Simulation summary

With optB88-vdW, we obtain for trigonal ZrTiS$_2$Se$_2$ [P3m1] a calculated energy gap between occupied and unoccupied states of 0.123 eV.
With DFT (LDA), we obtain for a neutral Ga-on-Sb antisite (next to 3 Ga and 1 In) in InGaSb2 [P1] (36-atom cell) a calculated energy gap between occupied and unoccupied states of 0.000 eV.
Calculations on a neutral gallium-site vacancy (3-fold site) in rhombohedral Ga$_2$CS [R3m] (28-atom cell) with HSE06@PBE yield a calculated energy gap between occupied and unoccupied states of 1.300 eV, a total spin magnetic moment of the cell of 3 μ_B and a highest spin moment of any atom of 0.249 μ_B.
With r²SCAN+rVV10, we obtain for a chlorine substitutional in trigonal Se [P3$_2$21] (1 in 27) a calculated energy gap between occupied and unoccupied states of 0.000 eV.
With DFT (LDA), we obtain for rhombohedral Y$_2$ScAlN$_4$ [R3m] a calculated energy gap between occupied and unoccupied states of 0.032 eV.
Calculations on a neutral sulfur antisite on the molybdenum site in trigonal WMoSSe$_3$ [P3m1] (24-atom cell) with PBE+D3(BJ) (remark: doubtful: the moment doesn't fit the electron count, so bands are partly filled on this k-mesh) yield a calculated energy gap between occupied and unoccupied states of 0.000 eV.
With DFT-PBE, we obtain for an antimony substitutional on tin in rhombohedral HfSn$_3$S$_8$ [R-3m] (1 in 6) a calculated energy gap between occupied and unoccupied states of 0.000 eV.
Calculations on a phosphorus substitutional on sulfur (site 1 of 5) in trigonal Zn$_6$S$_5$Se [P3m1] (20% P) with DFT (LDA) yield a calculated energy gap between occupied and unoccupied states of 0.000 eV.
With hybrid DFT (HSE06), we obtain for a neutral sulfur antisite on the lead site in galena (PbS) (32-atom cell) a calculated energy gap between occupied and unoccupied states of 0.082 eV and a highest spin moment of any atom of 0.475 μ_B.
With PBE0, we obtain for a manganese substitutional on lithium in rhombohedral LiH [R-3m] (under -2.4% of biaxial strain in the (111) plane, 1 in 16) a calculated energy gap between occupied and unoccupied states of 2.901 eV.
Calculations on a gallium substitutional on silicon in tetragonal Cu$_2$HgSiSe$_4$ [I-4] (1 in 4) with vdW-DF yield a calculated energy gap between occupied and unoccupied states of 0.000 eV.
With PBEsol+D3(BJ), we obtain for a neutral interstitial hydrogen atom in trigonal In$_2$GaN$_3$ [P3m1] (36-atom cell) a calculated energy gap between occupied and unoccupied states of 0.000 eV.
With HSEsol, we obtain for N substituting for O (next to 2 Ta) in TaNbO5 [Pmn21] (10% N) a calculated energy gap between occupied and unoccupied states of 0.000 eV, a total spin magnetic moment of the cell of 1 μ_B and a highest spin moment of any atom of 0.641 μ_B.
Calculations on Na2LiSbO4 [P-6m2] (under -1% of biaxial strain in the (0001) plane (on the ordered crystal's own axes)) with hybrid DFT (HSE06) yield a calculated energy gap between occupied and unoccupied states of 0.018 eV.
Calculations on a rhenium substitutional on molybdenum in hexagonal WMoS$_2$Se$_2$ [P-6m2] (1 in 4) with GFN1-xTB (tight binding) (remark: doubtful: it relaxed to a cell whose proportions differ from the given one's by over 8%) yield a calculated energy gap between occupied and unoccupied states of 0.000 eV.
With hybrid DFT (HSE06), we obtain for Cu substituting for Zn in Mg3ZnO4 [P2/m] (1 in 4) a calculated energy gap between occupied and unoccupied states of 3.128 eV, a total spin magnetic moment of the cell of 1 μ_B and a highest spin moment of any atom of 0.729 μ_B.
Calculations on Sn substituting for Sb (site 3 of 3) in In5As2Sb3 [Cm] (1 in 9) with DFT-PBEsol yield a calculated energy gap between occupied and unoccupied states of 0.000 eV.
Calculations on a gold substitutional on magnesium (site 3 of 3) in monoclinic Mg$_5$ZnO$_6$ [C2/m] (10% Au) with HSE06@PBE yield a calculated energy gap between occupied and unoccupied states of 1.537 eV, a total spin magnetic moment of the cell of 1 μ_B and a highest spin moment of any atom of 0.453 μ_B.
Calculations on a manganese substitutional on iron in naquite (FeSi) (25% Mn) with DFT-PBEsol yield a calculated energy gap between occupied and unoccupied states of 0.000 eV.
Calculations on Cu substituting for Zn in zinc-blende ZnS [F-43m] (6.25% Cu) with DFT-PBEsol yield a calculated energy gap between occupied and unoccupied states of 0.000 eV.
Calculations on Mg substituting for Si (next to 4 Si) in SiGe [P-6m2] (1 in 16) with GFN1-xTB (tight binding) yield a calculated energy gap between occupied and unoccupied states of 0.000 eV.
With DFT (r2SCAN), we obtain for trigonal Ga$_3$Al$_3$PSb$_5$ [P3m1] a calculated energy gap between occupied and unoccupied states of 0.000 eV.
Calculations on a neutral Ge vacancy (site 4 of 4) in Ge4Si [C2/m] (30-atom cell) with TPSS yield a calculated energy gap between occupied and unoccupied states of 0.000 eV.
With DFT (LDA), we obtain for an antimony substitutional on tin (next to 5 S) in orthorhombic ordered SnS$_{0.75}$Se$_{0.25}$ [Imm2] (1 in 12) a calculated energy gap between occupied and unoccupied states of 0.000 eV.